Crystal	Space group	Theory	Result
As1 O8 P2 Rb1	P3̄, No. 147	DFT (r2SCAN)	volume 14 Å³ per atom
Cu1 O6 Ru1 Ta1	P4₂nm, No. 102	hybrid DFT (HSE06)	computed lowest direct bandgap 1.63 eV
Sr3Pd6Sb5	Pmmn	DFT (r2SCAN)	E_form -0.8 eV/atom
Al1 Te1	R3m, No. 160	r²SCAN+rVV10	m_e* 0.38 m₀
F4 K2 O1 Te1	Cmcm, No. 63	DFT (r2SCAN)	bandgap (r2SCAN, SOC not included) 5.47 eV
Sr2VWO6	C2/m	r²SCAN+U	electron effective mass perpendicular to the ab plane 0.40 m₀; electron mass parallel to the b-axis 3.1 m₀
CsOsRhP2	I-4m2	DFT (r2SCAN)	nearest-neighbour Os–P distance 2.33 Å; nearest-neighbour Rh–P distance 2.33 Å; nearest-neighbour Cs–P distance 3.69 Å
Nb1 Ru5 Si4	P4/mmm, No. 123	DFT (r2SCAN)	E_form -0.6 eV/atom
2H-NbSe₂	-	r²SCAN+rVV10	reflectivity for light of wavelength 450 nm 38 %; reflectivity for light of wavelength 550 nm 34 %; reflectivity for light of wavelength 633 nm 31 %; reflectivity for light of wavelength 650 nm 31 %
Zr7Co3	P63mc	DFT (r2SCAN)	E_form -0.2 eV/atom
C17H10ClN3O2	P-1	hybrid DFT (HSE06)	computed lowest direct bandgap 3.06 eV; computed band gap including spin-orbit coupling 3.00 eV
At3 Fr1 Ge1	R3m, No. 160	r²SCAN+rVV10	effective mass of electrons in the (001) plane 0.34 m₀; electron effective mass along [001] 0.14 m₀
Ba1 O7 S2	P1̄, No. 2	DFT (r2SCAN)	barium 5p occupation number per atom 6.0; occupied Ba 5p band centre relative to the VBM -10.39 eV; sulfur 3p occupation number per atom 1.3; occupied S 3p band centre relative to the VBM -6.37 eV; oxygen 2p occupation number per atom 4.9; occupied O 2p band centre relative to the VBM -3.00 eV
SrCa5Se6	C2/m	r²SCAN+rVV10	E_form -2.3 eV/atom
O6 Ra1 Ru1 Te1	P312, No. 149	DFT (r2SCAN)	E_form -1.7 eV/atom
TcRh6Sn	P4/mmm	DFT (r2SCAN)	worst-axis resistivity scaling figure of merit ρ_0 × λ 18.5 ×10⁻¹⁶ Ω m²